First-principles data

Within transition-state theory on HSE06-D3(BJ)//r2SCAN+rVV10, the reaction Si-H* + Hf(MeCp)2Me(OMe) → Si-Hf(MeCp)2Me* + MeOH (Hf(MeCp)2Me(OMe) = methoxo(methyl)bis(methylcyclopentadienyl)hafnium) on Si(100)-(2×1), with one H on each dimer atom (1.18 nm² cell, gas at 10 Pa) (remark: r2SCAN+rVV10 missed its lab check on sticking probabilities; a lower path may exist; the saddle may be that of another motion; with estimated vibrations) is found to have a log10 of the net turnover frequency in s⁻¹ at 150 °C, neglecting competing reactions of -9.8, a log10 of the net turnover frequency in s⁻¹ at 250 °C, neglecting competing reactions of -8.5, a log10 of the net turnover frequency in s⁻¹ at 350 °C, neglecting competing reactions of -7.7 and a log10 of the net turnover frequency in s⁻¹ at 450 °C, neglecting competing reactions of -7.0.
The reaction [C2H3O2]* + MoO2Cl2 → Cl* + [C2H3O2]MoO2Cl* at a full inhibitor layer of acetic acid (bound by AcOH + OH* → C2H3O2* + H2O; 4.5 per nm²), less one molecule per cell, on hydroxylated monoclinic ZrO2(-111), with 4.5 bridging OH per nm² (1.33 nm² cell) was studied in r2SCAN+rVV10 (remark: not checked against measurements; from a constrained structure, not a true saddle; the constraint may raise the top), where its transition-state energy relative to the separated reactants equals -0.26 eV and its energy barrier with respect to the adsorbed state equals 1.88 eV.
Within r2SCAN ΔSCF on r2SCAN+rVV10 geometries, an S atom (in F3S; bonded to 3 F, and to O of the surface) of reacted SF6 (split into F3S (on O) and 3 × F (on Mo)) on Mo(110)-(2×1)-O (θ = 1/2, 3-fold hollow sites) (surface concentration Γ = 0.89 nm⁻²) (remark: not checked against measurements; other products may be lower) is found to have an EB(S 2p3/2) + Φ(adsorbate-free surface) − EB(S 2p3/2 of S bonded to 6 F in gas-phase SF6) of -6.78 eV, a S 2p3/2 binding-energy shift excluding final-state relaxation, with the pre-adsorption surface work function added (reference: S bonded to 6 F in gas-phase SF6) of -2.60 eV and a core-hole screening part of ΔEB(S 2p3/2) relative to S coordinated by 6 F in SF6(g), with the adsorbate-free work function Φ added of -4.18 eV.
the reaction AlClF* → AlF* + Cl* on Al-terminated Al3Ti(110) was studied in harmonic transition-state theory on rev-vdW-DF2 (remark: this method missed its lab check on barriers), where its log10 of the forward rate coefficient in s⁻¹ at 200 °C equals 8.3, its log10 of the forward rate coefficient in s⁻¹ at 300 °C equals 9.1, its log10 of the forward rate coefficient in s⁻¹ at 400 °C equals 9.7 and its log10(k_rev/s⁻¹) at 300 °C, per site at unit coverages equals 12.3.
Within a collision-limit estimate on ωB97M-V//PBE0-D3(BJ), the gas-phase reaction Ti(CH2SiMe3)(NMe2)3 → Ti(NMe2)3 + CH2SiMe3 (remark: not checked against measurements; unsure, as CCSD(T) disagrees) is found to have a common logarithm of an upper bound on the high-pressure-limit rate constant in s⁻¹ at 200 °C of -9.4, a common logarithm of an upper bound on the high-pressure-limit rate constant in s⁻¹ at 300 °C of -4.1 and a common logarithm of an upper bound on the high-pressure-limit rate constant in s⁻¹ at 400 °C of -0.5.
Within ωB97M-V//r2SCAN+rVV10, acetic acid adsorbed on hydroxylated monoclinic HfO2(-111), with 2.3 terminal OH and 2.3 bridging OH per nm² (non-dissociative adsorption, θ = 0.76 nm⁻²) (remark: not checked against measurements; at best metastable, as a reacted form is lower in r2SCAN+rVV10) is found to have an E_ads (negative for stable adsorption) of -1.64 eV.
P incorporated on the N sublattice (P_N) in monoclinic Al7 In1 N8 [#8] (ordered compound, not a random alloy, Wyckoff site 2a, 4 × Al at d_avg = 1.94 Å) was studied in HSE06 (remark: the host's gap may be too narrow), where its ε(2+/+) − Ev equals 0.50 eV, its Ec − ε(2+/+) equals 4.05 eV, its ε(+/0) − Ev equals 0.80 eV and its Ec − ε(+/0) equals 3.75 eV.
A surface N atom (bonded to H and 2 Si; 0.3 Å below the adsorbate-free surface's top heavy atom) beside reacted HBr (split into Br (on Si) and H (on N)) on bare β-Si3N4(0001) (coverage 0.67 per nm²) was studied in HSE06 ΔSCF on r2SCAN+rVV10 geometries (remark: its lab check passed, but had no case like this; the surface is metastable, as it has a lower form; other products may be lower), where its N 1s binding energy (referenced to the vacuum level of the adsorbate-free surface, calibrated to one measured line) equals 403.52 eV and its N 1s binding energy shift relative to the substrate peak equals 0.86 eV.